First-principles data

bare AlN(10-10), surface Al atom (bonded to 3 N, and to F of the adsorbate; 0.8 Å below the adsorbate-free surface's top heavy atom; one of 3 alike) beside reacted F2 (split into 2 × F (on Al)), coverage 1.08 per nm² / HSE06 ΔSCF on r2SCAN+rVV10 geometries (remark: its lab check passed, but had no case like this; other products may be lower) / Al 2p3/2 CLS relative to the substrate component 0.66 eV
a-Al2O3 functionalized with OH at 7.2 groups/nm², surface Al atom (bonded to 5 O, and to O of the adsorbate; 1.9 Å below the adsorbate-free surface's top heavy atom) beside intact adsorbed Si(OEt)4, surface concentration Γ = 0.45 nm⁻² / HSE06 ΔSCF on r2SCAN+rVV10 geometries (remark: its lab check passed, but had no case like this; one small patch, and a learned potential made the glass; the surface is metastable, as it has a lower form) / Al 2p3/2 CLS relative to the substrate component 0.78 eV